First-principles data

Compound; Space group; System; Method; Remark; Result
the reaction Pt(Cp)* → Pt(cyclo[CCHCHCHCH])* + H* on Si-terminated PtSi(011) (axes b < a < c); -; -; RPBE//rev-vdW-DF2; this method puts whole depositions too far uphill; reaction energy with each species adsorbed separately -0.18 eV
amorphous InGaZnO4 (a-InGaZnO4); -; "O atom (of a hydroxyl; neighbours Zn at 2.09 Å (which has 5 O), In at 2.18 Å (6 O), Zn at 2.28 Å (4 O); H at 0.972 Å; 0.97 Å from the defect) at interstitial H (charge -1; as a hydroxyl; nearest metals Zn at 2.6 Å, Zn at 2.7 Å, In at 2.7 Å, Ga at 3.1 Å and Ga at 3.3 Å)"; LAK ΔSCF on r²SCAN geometries; "a learned potential made the glass; metals trap two of the electrons, and in HSE06 such forms are almost never as stable as charge +1; includes a lasting rearrangement of the glass; without the cell's charged background, about 0.2 eV higher per unit of positive charge"; O 1s XPS binding energy shift vs. the mean over O atoms in the defect-free film 1.65 eV
a-InGaZnO (In:Ga:Zn = 1:3:6); -; O atom (bonded to 2 Ga and 1 Zn at 1.84 to 2.01 Å), melt-quench model no. 1, without defects; HSE06 on r²SCAN geometries; "such values missed their lab check; a learned potential made the glass"; electric quadrupole coupling constant C_Q of the O-17 nucleus 5.26 MHz
gaseous [Ti(SH)4]2; -; -; PBE0-D3(BJ); -; "molecular dipole 1.01 D; HOMO energy level -7.56 eV; computed HOMO–LUMO gap 4.10 eV; ZPVE 204.3 kJ mol⁻¹; S°_298 612 J/(mol K); harmonic wavenumber of the strongest infrared band 400 cm^-1"
CO adsorbed on Ni/Si-terminated NiSi(010) (axes b < a < c); -; -; r²SCAN+rVV10//rev-vdW-DF2; the same calculation in rev-vdW-DF2 missed its lab check; "adsorption energy, with more negative values meaning stronger binding -1.35 eV; formation energy w.r.t. CH4(g) + H2O(g) + H2(g) 1.72 eV"
O interstitial at the asymmetric 64° (8 -9 1 12)/(3 2 -5 -18) grain boundary in hcp Ru; -; MLFF-screened site, rank 47 out of 159 counting from the most stable, areal solute concentration 0.8 atoms/nm²; r²SCAN + Landauer transport; this method missed its lab check on pure metals' clean boundaries; "solute-induced increase in specific grain boundary resistance 0.023 fΩ m²; resistance–area product (RA) 0.715 fΩ m²; mean electron reflectance with the (8 -9 1 12) grain as the incident side 54.3 %; mean electron reflectance with the (3 2 -5 -18) grain as the incident side 56.2 %; Landauer conductance per unit cross-sectional area 0.7727 ×10¹⁵ S/m²"
hydrogenated amorphous silicon-carbon alloy (a-SiC:H) with 42 at.% H (model composition Si40C44H60); -; one CH4 molecule, lowest-energy site in one cell, centered 2.24 Å from the nearest atom of the pristine glass, shortest H–H contact 2.03 Å; rev-vdW-DF2 on r²SCAN+rVV10 geometries; "not checked against measurements; the glass is a bond-switching model"; incorporation energy E_inc (free-gas reference, negative means bound) 0.19 eV
(CH3)3CN* dissociation to CH3C(CH3)N* and CH3* on the silicon-terminated hexagonal MoSi2(10-11) surface; -; -; rev-vdW-DF2; not checked against measurements; reaction energy with each species adsorbed separately -0.22 eV
WSi2 (tungsten disilicide); I4/mmm; Ni diffusion via vacancies, substitutional on the Si site, paired with V_Si; PBEsol on r²SCAN geometries; "not checked against measurements; a lower, disordered structure isn't counted; activation energies built on it missed their lab check"; "activation energy for migration within the (001) plane 0.55 eV; upper bound on the migration barrier for three-dimensional diffusion 2.36 eV; highest saddle-point energy for solute jumps, relative to the most stable solute–vacancy pair 0.55 eV"
Ti(NH)F3 adsorbed on N/Ti-terminated TiN(100); -; -; r²SCAN+rVV10//rev-vdW-DF2; the same calculation in rev-vdW-DF2 missed its lab check; energy of formation from Ti(s), HF(g), NH3(g) and H2(g) -8.14 eV
wurtzite Ga0.75Sc0.25N with Gd on 2.08% of the cation sites; -; stress-free, one quasi-random Ga35Sc12GdN48 cell; DFT (LDA); not checked against measurements; "a-axis lattice constant 3.252 angstrom; lattice constant c 5.159 angstrom"
gas-phase dissociation SnF4(OMe2) → SnF4 + Me2O; -; -; ωB97M-V//ωB97X-D3(BJ); not checked against measurements; bond dissociation energy at 0 K 0.92 eV